{"compound": "β-InSe", "system": "+3.6% [1-100]/[11-20] shear strain", "method": "rev-vdW-DF2", "energy relative to the unstrained structure [meV/atom]": 2.519, "stress in shear [GPa]": 0.740}
{"compound": "CaYSe2", "space_group": "R-3m, #166", "system": "+4.5% (0001) biaxial strain", "method": "PET-MAD-S 1.6 (machine-learned potential)", "energy relative to the unstrained structure [meV/atom]": 29.23, "average in-plane stress (tensile positive) [GPa]": 4.270}
{"compound": "Ti4GaSn", "space_group": "P-6m2, #187", "system": "+1% (0001) biaxial strain, out-of-plane dimension fixed", "method": "PET-MAD-S 1.6 (machine-learned potential)", "energy relative to the unstrained structure [meV/atom]": 3.268, "average in-plane stress (tensile positive) [GPa]": 2.964}
{"compound": "Ga3Al4P6As", "space_group": "R3m", "system": "+2.4% biaxial strain in the (0001) plane", "method": "PBEsol", "energy relative to the unstrained structure [meV/atom]": 13.02, "average in-plane stress (tensile positive) [GPa]": 4.134}
{"compound": "K3Ag2AuAs2", "space_group": "C2/m", "system": "+2.4% biaxial strain in the (001) plane, other dimensions held", "method": "PET-OMat-S (machine-learned potential)", "energy relative to the unstrained structure [meV/atom]": 4.176, "average in-plane stress (tensile positive) [GPa]": 0.876}
{"compound": "ZrSeS", "space_group": "P-4m2, #115", "system": "uniaxial [100] strain of +1%", "method": "r2SCAN", "energy relative to the unstrained structure [meV/atom]": 0.512, "longitudinal stress in uniaxial tension (+) or compression (−) [GPa]": 0.695}
{"compound": "1T-HfSe2", "space_group": "P-3m1", "system": "+4.5% uniaxial strain along [1-100], other dimensions held", "method": "rev-vdW-DF2", "remark": "doubtful: two programs disagree under rev-vdW-DF2", "energy relative to the unstrained structure [meV/atom]": 17.09}
{"compound": "ordered LaPd2Ga0.5Al1.5", "space_group": "P-4m2, #115", "system": "uniaxially strained by -3.6% along [001], zero transverse strain", "method": "r2SCAN", "remark": "doubtful", "energy relative to the unstrained structure [meV/atom]": 10.88}
{"compound": "TiMoS4", "space_group": "P-6m2, #187", "system": "+2% (0001) biaxial strain, out-of-plane dimension fixed", "method": "GFN1-xTB (tight binding)", "remark": "doubtful: it relaxed to a cell whose proportions differ from the given one's by over 8%", "energy relative to the unstrained structure [meV/atom]": 8.297, "average in-plane stress (tensile positive) [GPa]": 3.424}
{"compound": "ordered WSSe0.5Te0.5", "space_group": "P3m1, #156", "system": "-2% (0001) biaxial strain", "method": "rev-vdW-DF2", "energy relative to the unstrained structure [meV/atom]": 12.77, "average in-plane stress (tensile positive) [GPa]": -5.132}
{"compound": "Sn4Si9C", "space_group": "Cm, #8", "system": "uniaxially strained by +1.6% along [001], zero transverse strain", "method": "HSE06", "energy relative to the unstrained structure [meV/atom]": 2.934, "longitudinal stress in uniaxial tension (+) or compression (−) [GPa]": 2.744}
{"compound": "In3S4", "space_group": "Fd-3m", "system": "-2% biaxial strain in the (001) plane", "method": "r2SCAN", "remark": "doubtful", "energy relative to the unstrained structure [meV/atom]": 3.488}
{"compound": "B19 MoRh", "space_group": "Pmma", "system": "+2.4% uniaxial strain along [100]", "method": "PET-MAD-S 1.6 (machine-learned potential)", "energy relative to the unstrained structure [meV/atom]": 9.721, "longitudinal stress in uniaxial tension (+) or compression (−) [GPa]": 8.957}
{"compound": "double perovskite La2FeCoO6", "space_group": "R-3, #148", "system": "uniaxially strained by -2.25% along [0001], zero transverse strain", "method": "PET-OMat-S+D3(BJ) (machine-learned potential)", "energy relative to the unstrained structure [meV/atom]": 5.393, "longitudinal stress in uniaxial tension (+) or compression (−) [GPa]": -6.836}
{"compound": "Ga2Se2Te", "space_group": "I41md", "system": "-1% biaxial strain in the (100) plane", "method": "MACE-MPA-0 (machine-learned potential)", "energy relative to the unstrained structure [meV/atom]": 1.037, "average in-plane stress (tensile positive) [GPa]": -0.558}
{"compound": "InYAl2N4", "space_group": "P3m1, #156", "system": "+3% (0001) biaxial strain, out-of-plane dimension fixed", "method": "PET-OMat-S (machine-learned potential)", "energy relative to the unstrained structure [meV/atom]": 22.07, "average in-plane stress (tensile positive) [GPa]": 7.982}
{"compound": "ordered Sn0.5Ge0.4375Si0.0625", "space_group": "P3m1, #156", "system": "+1.5% (11-20) biaxial strain, out-of-plane dimension fixed", "method": "PET-OMat-S (machine-learned potential)", "energy relative to the unstrained structure [meV/atom]": 4.337, "average in-plane stress (tensile positive) [GPa]": 1.499}
{"compound": "ordered Sr0.5Ca0.5AgAs0.5P0.5", "space_group": "P-3m1, #164", "system": "-1.5% (0001) biaxial strain", "method": "r2SCAN", "energy relative to the unstrained structure [meV/atom]": 6.177, "average in-plane stress (tensile positive) [GPa]": -2.908}
{"compound": "Ga5AlN3As3", "space_group": "P3m1, #156", "system": "+1.2% (0001) biaxial strain", "method": "PET-MAD-S 1.6 (machine-learned potential)", "energy relative to the unstrained structure [meV/atom]": 2.797, "average in-plane stress (tensile positive) [GPa]": 2.212}
{"compound": "α-NiMoO4", "system": "+2.4% (001) biaxial strain, out-of-plane dimension fixed", "method": "MACE-MPA-0 (machine-learned potential)", "energy relative to the unstrained structure [meV/atom]": 10.87, "average in-plane stress (tensile positive) [GPa]": 5.331}
{"compound": "Pb6S5Se", "space_group": "C2/m, #12", "system": "uniaxial [100] strain of +0.8%", "method": "r2SCAN", "energy relative to the unstrained structure [meV/atom]": 0.329, "longitudinal stress in uniaxial tension (+) or compression (−) [GPa]": 0.514}
{"compound": "LaMn2Si2N", "space_group": "Cmmm", "system": "+1% uniaxial strain along [100]", "method": "MACE-MPA-0 (machine-learned potential)", "energy relative to the unstrained structure [meV/atom]": 1.145, "longitudinal stress in uniaxial tension (+) or compression (−) [GPa]": 2.546}
{"compound": "Sc5RhPd4", "space_group": "P4/mmm, #123", "system": "-2% (100) biaxial strain", "method": "r2SCAN", "remark": "doubtful", "energy relative to the unstrained structure [meV/atom]": 8.676}
{"compound": "MgAl2O4", "space_group": "Cmcm, #63", "system": "+3.6% (001) biaxial strain", "method": "PET-MAD-S 1.6 (machine-learned potential)", "energy relative to the unstrained structure [meV/atom]": 28.53, "average in-plane stress (tensile positive) [GPa]": 13.91}